MnTiO3 (Cmcm) (at 300 K) was studied in r2SCAN+U, where its frequency at which the normalised accumulated lattice thermal conductivity reaches 50% equals 56 cm-1 and its frequency at which the normalised accumulated lattice thermal conductivity reaches 90% equals 430 cm-1.